r²SCAN+U predicts that tetragonal perovskite TiSnO3 in P4mm has a net magnetization of 0.0 μ_B/atom. r²SCAN gives PaB2 in P6/mmm, No. 191 a net magnetization of 0.0 μ_B/atom. r²SCAN+U predicts that Sc4Cu3Ba3O12 in I4/mcm, No. 140 (remark: the magnetic order is undecided) has a net magnetization of 0.1 μ_B/atom. r²SCAN gives Pd5Ra in Pnma, No. 62 a net magnetization of 0.0 μ_B/atom. r²SCAN+rVV10 predicts that Bi4In3Rh3 in Im-3m, No. 229 has a net magnetization of 0.0 μ_B/atom. r²SCAN+rVV10 predicts that NiTe3 in C2/m, No. 12 has a net magnetization of 0.0 μ_B/atom. r²SCAN gives AgCu5Ba4 in C2/m, No. 12 (remark: the magnetic order is undecided) a net magnetization of 0.0 μ_B/atom. r²SCAN predicts that Sc3Ni8Si4 in Fm-3m has a net magnetization of 0.0 μ_B/atom.